Calculated properties

formula & space group & case & functional & remark & result \\
\hline
HfO2 & - & recoiling Hf atom, monoclinic baddeleyite structure, axes a < b < c, β = 99°, bonded to 7 O, 192-atom cell at 0 K, kicked along [-0.66 0.46 -1], 10° from pointing at a bonded neighbour, on a line that passes 0.4 Å from the O atom 2.2 Å ahead & r²SCAN molecular dynamics & this method missed its lab check in oxides & displacement threshold energy E$_d$ for creating a stable defect of any kind 59.0 eV; displacement threshold T$_d$ for generating any Frenkel pair 59.0 eV \\
AlF$_3$ (aluminum fluoride) & - & F PKA, α-AlF$_3$ (PKA with 2 bonded Al), 176 atoms, 0 K, recoil ~3° off [11$\bar{2}$0], angle to closest bond 39°, closest approach of the path 0.2 Å to the F atom 4.8 Å ahead & r²SCAN molecular dynamics & not checked against measurements & displacement threshold energy E$_d$ for creating a stable defect of any kind 21.6 eV; displacement threshold T$_d$ for generating any Frenkel pair 21.6 eV \\
Sb2 Te3 & - & Te PKA, tetradymite structure, 3 bonded Sb neighbours, 140-atom simulation cell, 0 K, lattice from r2SCAN+rVV10, PKA velocity along [-1 0.34 0.66 -0.45], misaligned 100° from the nearest bond direction, straight-line closest approach 1.7 Å to the Te atom 3.5 Å downstream & r²SCAN molecular dynamics & not checked against measurements; an atom ends near the limit at which its site counts as vacant; the damage lies in a narrow window, as a stronger kick left none & displacement threshold T$_d$ for generating any Frenkel pair 21.6 eV \\
GaSb (gallium antimonide) & F$\bar{4}$3m, No. 216 & Sb PKA, T = 0 K, N = 144 atoms, CN = 4 (Ga), PKA direction [0.75 0.4 1], 54° off the PKA→Ga bond vector, impact parameter b = 1.4 Å to Sb 4.1 Å ahead & r²SCAN molecular dynamics & not checked against measurements & displacement threshold energy E$_d$ for creating a stable defect of any kind 12.5 eV; displacement threshold T$_d$ for generating any Frenkel pair 13.7 eV \\
N2 O1 Si2 & - & N PKA, sinoite, lattice axes ordered c < b < a, site with 3 bonds to Si, 200-atom cell, 0 K, primary knock-on directed roughly 3° off [001], 63° from the nearest bond direction, line passing 0.2 Å from the N atom 4.8 Å ahead & r²SCAN molecular dynamics & this method missed its lab check in oxides & displacement threshold energy E$_d$ for creating a stable defect of any kind 59.0 eV; displacement threshold T$_d$ for generating any Frenkel pair 59.0 eV \\